post-perovskite magnesium metagermanate, selenium-on-germanium substitution (Se$_{\mathrm{Ge}}$), site fraction 1/6 by r2SCAN meta-GGA → lattice parameter a 2.858 Å, unit cell dimension b 9.444 Å, unit cell dimension c 7.004 Å, mean distance between the dopant and its 6 nearest neighbours 2.051 Å, volumetric strain based on volume per atom 3.925 %
A15 Ta$_3$Au, iridium-on-gold substitution (Ir$_{\mathrm{Au}}$), site fraction 1/8 by r2SCAN meta-GGA → lattice parameter a 5.202 Å, mean distance between the dopant and its 12 nearest neighbours 2.870 Å, volumetric strain based on volume per atom -0.512 %